Calculated properties

At the r2SCAN meta-GGA level, the (110) Cr3V surface (No. 225) shows a vacuum work function of 4.52 eV. At the r2SCAN meta-GGA level, the (110) CdZr3 surface (No. 123) shows a vacuum work function of 3.90 eV. At the r2SCAN meta-GGA level, the (211) B2 AlPd surface shows a vacuum work function of 4.43 eV. At the r2SCAN meta-GGA level, the (101) β1-ZnNi surface (spin polarisation off) shows a vacuum work function of 4.85 eV. At the r2SCAN meta-GGA level, the (010) AlMgLa surface (No. 74) shows a vacuum work function of 3.39 eV. At the r2SCAN meta-GGA level, the (10-11) face of rhodium monoboride (RhB) (No. 194) shows a vacuum work function of 5.24 eV. At the r2SCAN meta-GGA level, the (001) Au2YSi2 surface (No. 139) shows a vacuum work function of 4.36 eV. According to r2SCAN meta-GGA, the (211) CsCl-type ZnLa surface (No. 221) has a vacuum work function of 3.06 eV. According to r2SCAN meta-GGA, the (112) Ru2CeB2C surface (No. 139) has a vacuum work function of 4.00 eV. According to r2SCAN meta-GGA, the (103) Ga2Au2Y surface (No. 139) has a vacuum work function of 4.10 eV. According to r2SCAN meta-GGA, the (010) surface of B33 ZrNi (Cmcm) (no spin) has a vacuum work function of 3.64 eV. According to r2SCAN meta-GGA, the (100) C15 Ni2Lu surface (spin polarisation off) has a vacuum work function of 3.58 eV. At the r2SCAN meta-GGA level, the (001) PdTi surface (No. 63) shows a vacuum work function of 4.20 eV. At the r2SCAN meta-GGA level, the (211) NiY surface (No. 221) (spin polarisation off) shows a vacuum work function of 3.04 eV. At the r2SCAN meta-GGA level, the (010) surface of ZrRh (Cmcm) shows a vacuum work function of 3.89 eV. At the r2SCAN meta-GGA level, the (110) RhOsSc2 surface (No. 225) shows a vacuum work function of 4.14 eV.